{"compound": "hydroxylated (101) surface of α-cristobalite SiO2, 4.9 OH nm⁻², all single silanols", "system": "reaction O-SiMe3* + AlMe2(OiPr) → O-AlMe(OiPr)* + SiMe4 (inhibitor's displacement; following O-H* + SiMe3(NMe2) → O-SiMe3* + HNMe2; the grafted Si is bonded to one O of the surface), 1.63 nm² cell", "method": "RPBE//r2SCAN+rVV10", "remark": "not checked against measurements; a higher saddle may lie on the way", "activation barrier from the adsorbed state [eV]": 2.20, "energy of the transition state above the separated reactants [eV]": 2.14, "reverse barrier from the adsorbed products [eV]": 2.70}
{"compound": "clean Cu(111) surface", "system": "reaction Hf(OiPr)4 → C12H27HfO4* + H* (by C-H scission; Hf(OiPr)4 = tetraisopropoxohafnium), 1.48 nm² cell", "method": "RPBE//r2SCAN+rVV10", "remark": "r2SCAN+rVV10 missed its lab check on barriers", "Ea from the adsorbed state [eV]": 1.24, "saddle-point energy relative to the isolated reactants [eV]": 2.44}
{"compound": "Cu2O(100) with 5.6 bridging OH per nm² (a model of copper's native oxide)", "system": "reaction Hf(NEtMe)4 → Hf(NEtMe)3* + NEtMe* (with further changes of bonds; Hf(NEtMe)4 = tetrakis(ethylmethylamido)hafnium), 1.43 nm² cell", "method": "r2SCAN+rVV10", "remark": "this method missed its lab check on barriers; a higher saddle may lie on the way; an unconfirmed saddle", "Ea from the adsorbed state [eV]": 0.46, "saddle-point energy relative to the isolated reactants [eV]": -1.04}
{"compound": "amorphous Al2O3 with 7.2 OH/nm²", "system": "reaction O-H* + CoCp(CO)2 → O-Co(CO)2* + CpH (CoCp(CO)2 = dicarbonyl(cyclopentadienyl)cobalt), 1.11 nm² cell", "method": "rev-vdW-DF2//r2SCAN+rVV10", "remark": "r2SCAN+rVV10 missed its lab check on barriers; includes a surface proton's move; one patch of a glass that a learned potential made; the slab has a lower form", "Ea from the adsorbed state [eV]": 1.47}
{"compound": "amorphous HfO2 with 6.7 OH per nm²", "system": "reaction SiMe2(nBu)(NMe2) → SiMe2(nBu)* + NMe2* (SiMe2(nBu)(NMe2) = butyl(dimethylamino)dimethylsilane), 1.19 nm² cell", "method": "optB88-vdW//r2SCAN+rVV10", "remark": "r2SCAN+rVV10 missed its lab check on barriers; a lower path may exist; crowded by its periodic images; one patch of a glass that a learned potential made", "Ea from the adsorbed state [eV]": 1.72}
{"compound": "otherwise chlorine-covered germanium (001)-(2×1) surface", "system": "reaction Cl* + H* → HCl(g) (recombinative desorption) at the two atoms of one dimer (Ge-Cl and Ge-H), 2.56 nm² cell", "method": "r2SCAN+rVV10", "remark": "this method missed its lab check on barriers", "forward reaction barrier, Ea,fwd [eV]": 1.60, "reverse barrier from the adsorbed products [eV]": 0.13, "overall kinetic barrier for reaction and desorption (largest cumulative climb between any state and a later one) [eV]": 1.97}
{"compound": "a-Si3N4 with 4.3 NH2/nm² and 4.3 NH/nm²", "system": "reaction Ru(tmm)(CO)3 → Ru(tmm)(CO)2* + CO (Ru(tmm)(CO)3 = tricarbonyl(trimethylenemethane)ruthenium), 1.16 nm² cell", "method": "rev-vdW-DF2//r2SCAN+rVV10", "remark": "r2SCAN+rVV10 missed its lab check on barriers; its edge-sharing tetrahedra may be unusually reactive; one patch of a glass that a learned potential made; the slab has a lower form", "Ea from the adsorbed state [eV]": 1.56, "saddle-point energy relative to the isolated reactants [eV]": 0.98}
{"compound": "otherwise H-covered Si(001)-2×1, with one Ga atom as the first atom's partner in its dimer", "system": "reaction Cl* + H* → HCl(g) (recombinative desorption) at neighbouring atoms of two dimers in one row (Si-Cl and Si-H), no H on Ga, 2.36 nm² cell", "method": "rev-vdW-DF2//r2SCAN+rVV10", "remark": "r2SCAN+rVV10 missed its lab check on barriers; a lower path may exist", "forward reaction barrier, Ea,fwd [eV]": 2.70, "reverse barrier from the adsorbed products [eV]": -0.04, "overall kinetic barrier for reaction and desorption (largest cumulative climb between any state and a later one) [eV]": 3.01}
{"compound": "Si(100)-(2×1) slab fully H-capped at the dimers, one H per dimer atom", "system": "etch step H(g) → H (on the site's own Si), with the surface's Ge-Si parted (the first reaction of H• near the Si-Si back bond of (*Ge)(*Si)(*SiH)SiH; Ge in place of one of the site's Si neighbours), 1.18 nm² cell", "method": "r2SCAN+rVV10", "remark": "this method missed its lab check on barriers; another bond may react more easily; no saddle was found; semilocal DFT tends to lower or remove radicals' barriers", "reaction barrier with respect to the path's starting point [eV]": 0.00}
{"compound": "bare Ru(0001)", "system": "reaction HfCp2Cl2 → C10H9Cl2Hf* + H* (by C-H scission; HfCp2Cl2 = dichlorobis(cyclopentadienyl)hafnium), 1.01 nm² cell", "method": "r2SCAN+rVV10", "remark": "this method missed its lab check on barriers; a higher saddle may lie on the way; a lower path may exist; other bonds change too", "Ea from the adsorbed state [eV]": 0.02, "saddle-point energy relative to the isolated reactants [eV]": -2.10, "largest on-path barrier, referenced to a local minimum along the path [eV]": 0.18}
{"compound": "Si0.5Ge0.5(100)(2×1) with one H per dimer atom", "system": "etch step (*Ge)Ge(OH)3 + H2O(g) → *GeH + Ge(OH)4(g) (H2O breaking the last Ge-Ge back bond; once the site has reacted with 2 H2O), 1.22 nm² cell", "method": "HSE06-D3(BJ)//r2SCAN+rVV10", "remark": "r2SCAN+rVV10 missed its lab check on barriers; one random arrangement of the alloy", "intrinsic activation energy (relative to the adsorbed reactant) [eV]": 1.65, "ΔETS (relative to the separated reactants) [eV]": 1.21, "reverse barrier from the adsorbed products [eV]": 1.38}
{"compound": "2×2-reconstructed GaN(0001) with N adatoms and H termination outside the reaction site", "system": "reaction NH2* + H* → NH3(g) (recombinative desorption) at an adatom and the nearest rest atom (N-H and Ga-NH2), 1.05 nm² cell", "method": "ωB97M-V//r2SCAN+rVV10", "remark": "r2SCAN+rVV10 missed its lab check on barriers", "forward reaction barrier, Ea,fwd [eV]": 2.11, "reverse barrier from the adsorbed products [eV]": 0.33, "overall kinetic barrier for reaction and desorption (largest cumulative climb between any state and a later one) [eV]": 3.35}
{"compound": "AlN(0001) with 75% of the surface Al atoms bearing NH2 and 25% bearing NH3", "system": "reaction N-H* + Ru(cymene)(chd) → N-Ru(cymene)(chd·H)* (Ru(cymene)(chd) = (1,3-cyclohexadiene)(p-cymene)ruthenium), 1.00 nm² cell", "method": "rev-vdW-DF2//r2SCAN+rVV10", "remark": "r2SCAN+rVV10 missed its lab check on barriers; a higher saddle may lie on the way; a lower path may exist; crowded by its periodic images; the polar slab has an unscreened field", "Ea from the adsorbed state [eV]": 2.30, "saddle-point energy relative to the isolated reactants [eV]": 1.52}
{"compound": "H-covered 4H-SiC(000-1) with bilayer steps, apart from the reacting sites", "system": "reaction CH3* + H* → CH4(g) (recombinative desorption) at an atom of a step's edge and a top atom bonded to it (Si-CH3 and C-H), 2.62 nm² cell", "method": "RPBE//r2SCAN+rVV10", "remark": "r2SCAN+rVV10 missed its lab check on barriers", "forward reaction barrier, Ea,fwd [eV]": 3.25, "reverse barrier from the adsorbed products [eV]": 1.30}
{"compound": "silicon (amorphous, hydrogenated, 10 at.% H, cell formula H12Si108)", "system": "reaction Si-H + H2O → Si-OH + H2 of one molecule with one Si-H bond, at one 1.5 Å bond picked as typical, with the attacked Si bonded to 2 H and 2 Si, and the leaving H to 1 Si", "method": "r2SCAN+rVV10", "remark": "barely checked against measurements; a learned potential made the glass; probably about 0.2 eV too low, to judge by coupled cluster on molecules", "barrier height from the molecule's lowest-energy configuration adjacent to the bond [eV]": 1.32}
{"compound": "bare Ir(111)", "system": "etch step HCl(g) → Cl (on 1 Ir) + H (on 1 Ir) (HCl breaking its H-Cl bond), 1.02 nm² cell", "method": "r2SCAN+rVV10", "remark": "not checked against measurements", "intrinsic activation energy (relative to the adsorbed reactant) [eV]": 0.04, "ΔETS (relative to the separated reactants) [eV]": -0.30, "activation barrier in the reverse direction [eV]": 0.91, "highest overall barrier between any state and a later state on the energy profile [eV]": 0.04}
{"compound": "F-covered W(110) (0.9 F atoms per nm² on the terrace)", "system": "etch step *W + *F → WF(g) (the W is an adatom, and takes F from the terrace), 1.13 nm² cell", "method": "r2SCAN+rVV10", "remark": "not checked against measurements; a higher saddle may lie on the way; the saddle may be that of another motion", "ΔE‡ [eV]": 0.40}
{"compound": "Al3O3N in the amorphous state", "system": "reaction Al-O + H2O → Al-OH + H-O of one molecule with one Al-O bond, at one 1.79 Å bond picked as typical, with the attacked Al bonded to 2 O and 2 N, and the leaving O to 3 Al at angles of 89° and 131° to the bond", "method": "rev-vdW-DF2 on r2SCAN+rVV10 geometries", "remark": "barely checked against measurements; a learned potential made the glass; other bonds change too; probably about 0.2 eV too low, to judge by coupled cluster on molecules; the search is unsure in glasses with a metal; includes the molecule's move from another atom, where it may react more easily; the attacked bond doesn't fully break", "barrier height from the molecule's lowest-energy configuration adjacent to the bond [eV]": 0.56}
{"compound": "Pt(111), with a quarter layer of O in fcc hollows (2×2)", "system": "etch step *Pt + *OH + HF(g) → *Pt-F + H2O(g) (HF turning OH into H2O; once the site has reacted with 1 HF), 1.07 nm² cell", "method": "rev-vdW-DF2//r2SCAN+rVV10", "remark": "not checked against measurements; a lower path may exist; its electronic state is in doubt", "intrinsic activation energy (relative to the adsorbed reactant) [eV]": 0.08, "ΔETS (relative to the separated reactants) [eV]": -0.32, "reverse barrier from the adsorbed products [eV]": 0.49, "overall barrier height with desorption, max(Ej − Ei) for state j after state i [eV]": 1.30}
{"compound": "amorphous InGaZnO4 with 6.9 OH/nm²", "system": "reaction O-H* + O-Ti(OiPr)3* → (O)2Ti(OiPr)2* + iPrOH (later ligand exchange; following O-H* + Ti(OiPr)4 → O-Ti(OiPr)3* + iPrOH; the grafted Ti is bonded to one O and one OH of the surface), 1.16 nm² cell", "method": "RPBE//r2SCAN+rVV10", "remark": "r2SCAN+rVV10 missed its lab check on barriers; a higher saddle may lie on the way; one patch of a glass that a learned potential made", "forward reaction barrier, Ea,fwd [eV]": 0.67, "reverse barrier from the adsorbed products [eV]": 0.69, "overall kinetic barrier for reaction and desorption (largest cumulative climb between any state and a later one) [eV]": 0.67}
{"compound": "clean TiN(100) surface", "system": "reaction SiMe2(nBu)(NMe2) → C8H20NSi* + H* (by C-H scission, with the H going to the surface's N; SiMe2(nBu)(NMe2) = butyl(dimethylamino)dimethylsilane), 1.16 nm² cell", "method": "rev-vdW-DF2//r2SCAN+rVV10", "remark": "r2SCAN+rVV10 missed its lab check on barriers; crowded by its periodic images", "Ea from the adsorbed state [eV]": 1.16, "saddle-point energy relative to the isolated reactants [eV]": -0.08}
{"compound": "fluorinated anatase TiO2(001), with 4.7 terminal F per nm²", "system": "etch step HBr(g) → Br (on 1 Ti) + H (on 1 O) (HBr splitting its H-Br bond, starting over Ti and O), 1.28 nm² cell", "method": "RPBE//r2SCAN+rVV10", "remark": "not checked against measurements; a higher saddle may lie on the way; the saddle covers only a later part of the step", "intrinsic activation energy (relative to the adsorbed reactant) [eV]": 0.53, "ΔETS (relative to the separated reactants) [eV]": 0.62, "highest overall barrier between any state and a later state on the energy profile [eV]": 0.62}
{"compound": "InAs(110) clean surface", "system": "reaction SiMe3(NMe2) → SiMe3* + NMe2* (dissociative adsorption), 1.57 nm² cell", "method": "rev-vdW-DF2//r2SCAN+rVV10", "remark": "r2SCAN+rVV10 missed its lab check on barriers", "activation barrier from the adsorbed state [eV]": 1.54, "energy of the transition state above the separated reactants [eV]": 0.66, "ΔE‡_rev [eV]": 0.77, "energetic span δE, max(Ej − Ei) with state j after state i [eV]": 1.54}
{"compound": "amorphous MoO3 with 4.1 × 10¹⁴ OH/cm² (model of Mo native oxide)", "system": "reaction MoOCl4 → MoOCl3* + Cl*, 1.46 nm² cell", "method": "ωB97M-V//r2SCAN+rVV10", "remark": "r2SCAN+rVV10 missed its lab check on barriers; from a constrained structure, not a true saddle; one patch of a glass that a learned potential made", "Ea from the adsorbed state [eV]": 0.70, "saddle-point energy relative to the isolated reactants [eV]": -0.17}
{"compound": "phosphosilicate glass with one P to eight Si (modelled as Si32P4O74)", "system": "reaction P-O + NH3 → P-NH2 + H-O of one molecule with one P-O bond, at one 1.58 Å bond picked for a low transition state, with the attacked P bonded to 4 O, and the leaving O to 2 P at an angle of 132° to the bond", "method": "r2SCAN on r2SCAN+rVV10 geometries", "remark": "barely checked against measurements; the glass is a bond-switching model; other bonds change too; probably about 0.2 eV too low, to judge by coupled cluster on molecules; includes the molecule's move from another atom, where it may react more easily", "barrier height from the molecule's lowest-energy configuration adjacent to the bond [eV]": 2.05}
{"compound": "F-covered Mo(110) (8.0 F atoms per nm² on the terrace)", "system": "etch step *MoOF + *F → MoOF2(g) (the Mo is an adatom, and takes F from the terrace), 1.12 nm² cell", "method": "rev-vdW-DF2//r2SCAN+rVV10", "remark": "not checked against measurements; a lower path may exist; other bonds change too", "ΔE‡ [eV]": 0.93, "reverse barrier from the adsorbed products [eV]": 0.44}